Computed values

At the r2SCAN level, CsNa3Li12Ge4O16 (space group I4/m, tetragonal) shows a K0 of 72 GPa.
According to r2SCAN, BaMgZn2F8 (space group P-1) has a K0 of 55 GPa.
At the r2SCAN level, Zr3Pd2Zn intermetallic (space group P4mm, tetragonal) shows a K0 of 130 GPa.
According to r2SCAN+rVV10, TcH3C2O2Cl2 (space group P-1) has a K0 of 14 GPa.
According to r2SCAN+rVV10, HgCdS2 (space group I-42d) has a K0 of 62 GPa.
At the r2SCAN+U level, FeRu2O6 (space group P42/mnm) shows a K0 of 231 GPa.
At the r2SCAN level, CaZrTi2O7 (calcium zirconium titanium oxide) (space group C2, monoclinic) shows a K0 of 122 GPa.
According to r2SCAN+rVV10, Y6SnAs2Te3 (space group C2/m) has a K0 of 69 GPa.
According to r2SCAN, La3Mg4Rh4 intermetallic (space group Immm, orthorhombic) has a K0 of 75 GPa.
According to r2SCAN, B1 zinc selenide has a K0 of 82 GPa. Experiment gives ZnSe (zincblende, F-43m) a bulk modulus of 62.4 GPa.
At the r2SCAN level, SrCaAs2O7 (space group P-1) shows a K0 of 66 GPa.
At the r2SCAN level, SrAg intermetallic (space group Cmcm, orthorhombic) shows a K0 of 30 GPa.
According to r2SCAN, Fe4P3 (space group C2/m) has a K0 of 168 GPa.
According to r2SCAN, Ca2Ni2Zn3 intermetallic (space group C2/m, monoclinic) has a K0 of 66 GPa.
According to r2SCAN, NH4Y(SO4)2·H2O (space group P2_1/c, monoclinic) has a K0 of 43 GPa.
According to r2SCAN, Sc5Ge2Se2 (space group Cmce, orthorhombic) has a K0 of 82 GPa.